DFT results

r²SCAN gives the (111) half-Heusler TiNiSb surface a γ_surf of 1.17 J/m^2.

r²SCAN predicts that the (203) CaHf2N3 surface (space group Pnma) has a γ_surf of 1.21 J/m^2.

r2SCAN+rVV10 gives the (100) surface of YPtBi (space group F-43m) a γ_surf of 1.34 J/m^2.

r²SCAN predicts that the (0001) Pb2SbI surface (space group R-3m) has a γ_surf of 0.20 J/m^2.

r²SCAN gives the (100) CoOs surface (space group Pmma) a γ_surf of 2.72 J/m^2.

r²SCAN gives the (010) BaIn surface (space group Cmcm) a γ_surf of 0.38 J/m^2.

GGA-PBEsol gives the (201) eta2-CuAl surface (space group C2/m) a γ_surf of 1.61 J/m^2.

r2SCAN+rVV10 predicts that the (001) Sn3S4 surface (space group C2/m) has a γ_surf of 0.22 J/m^2.

r²SCAN gives the (110) surface of Tl2Cu2GeTe4 (space group Fmm2) a γ_surf of 0.17 J/m^2.

r²SCAN gives the (021) VCr2C surface (space group Cmcm) (no spin) a γ_surf of 3.20 J/m^2.

r²SCAN predicts that the (100) Ga2AlAsTe3 surface (space group Cm) (remark: may be polar) has a γ_surf of 0.42 J/m^2.

r²SCAN gives the (112) FeCo2Al4 surface (space group I4/mmm) a γ_surf of 2.20 J/m^2.

r²SCAN gives the (21-30) Ce3Rh4 surface (space group R-3) a γ_surf of 1.18 J/m^2.

r2SCAN+rVV10 predicts that the (001) Ag2In2Se3S surface (space group C2) has a γ_surf of 0.49 J/m^2.

r²SCAN predicts that the (111) double perovskite Ba2YSbO6 surface has a γ_surf of 1.68 J/m^2.

r²SCAN predicts that the (101) Pr2HoSi2 surface (space group P4/mbm) has a γ_surf of 1.30 J/m^2.